Computed values

gaseous Si(GeH3)Cl3, name: trichloro(germyl)silane | G0W0@ωB97X-D3(BJ)//ωB97X-D3(BJ) | binding energy of occupied level 1, counted from the highest, with levels of like energy grouped: 10.7 eV | binding energy of occupied level 2, counted from the highest, with levels of like energy grouped: 11.9 eV | binding energy of occupied level 3, counted from the highest, with levels of like energy grouped: 12.2 eV | binding energy of occupied level 4, counted from the highest, with levels of like energy grouped: 12.8 eV | binding energy of occupied level 5, counted from the highest, with levels of like energy grouped: 13.0 eV | binding energy of occupied level 6, counted from the highest, with levels of like energy grouped: 13.9 eV
gaseous SiCpH, name: (cyclopentadienyl)hydridosilicon | G0W0@ωB97X-D3(BJ)//ωB97X-D3(BJ) | binding energy of occupied level 1, counted from the highest, with levels of like energy grouped: 8.5 eV | binding energy of occupied level 2, counted from the highest, with levels of like energy grouped: 9.2 eV | binding energy of occupied level 3, counted from the highest, with levels of like energy grouped: 9.5 eV | binding energy of occupied level 4, counted from the highest, with levels of like energy grouped: 12.7 eV | binding energy of occupied level 5, counted from the highest, with levels of like energy grouped: 13.5 eV | binding energy of occupied level 6, counted from the highest, with levels of like energy grouped: 14.0 eV
gaseous AuMe2(PMe3), name: dimethyl(trimethylphosphine)gold | G0W0@ωB97X-D3(BJ)//ωB97X-D3(BJ) (remark: not checked against measurements) | binding energy of occupied level 1, counted from the highest, with levels of like energy grouped: 6.2 eV | binding energy of occupied level 2, counted from the highest, with levels of like energy grouped: 8.3 eV | binding energy of occupied level 3, counted from the highest, with levels of like energy grouped: 8.6 eV | binding energy of occupied level 4, counted from the highest, with levels of like energy grouped: 9.5 eV | binding energy of occupied level 5, counted from the highest, with levels of like energy grouped: 9.8 eV | binding energy of occupied level 6, counted from the highest, with levels of like energy grouped: 10.2 eV
gaseous GeF(OH), name: fluoro(hydroxo)germanium | G0W0@ωB97X-D3(BJ)//ωB97X-D3(BJ) | binding energy of occupied level 1, counted from the highest, with levels of like energy grouped: 11.2 eV | binding energy of occupied level 2, counted from the highest, with levels of like energy grouped: 12.5 eV | binding energy of occupied level 3, counted from the highest, with levels of like energy grouped: 13.3 eV | binding energy of occupied level 4, counted from the highest, with levels of like energy grouped: 14.8 eV | binding energy of occupied level 5, counted from the highest, with levels of like energy grouped: 16.6 eV | binding energy of occupied level 6, counted from the highest, with levels of like energy grouped: 18.8 eV
gaseous SnMe2(OMe), name: methoxodimethyltin | G0W0@ωB97X-D3(BJ)//ωB97X-D3(BJ) (remark: not checked against measurements) | binding energy of occupied level 1, counted from the highest, with levels of like energy grouped: 7.8 eV | binding energy of occupied level 2, counted from the highest, with levels of like energy grouped: 9.8 eV | binding energy of occupied level 3, counted from the highest, with levels of like energy grouped: 10.0 eV | binding energy of occupied level 4, counted from the highest, with levels of like energy grouped: 10.0 eV | binding energy of occupied level 5, counted from the highest, with levels of like energy grouped: 10.4 eV | binding energy of occupied level 6, counted from the highest, with levels of like energy grouped: 10.5 eV
gaseous SbMe2(NEt2), name: (diethylamido)dimethylantimony | G0W0@ωB97X-D3(BJ)//ωB97X-D3(BJ) | binding energy of occupied level 1, counted from the highest, with levels of like energy grouped: 7.9 eV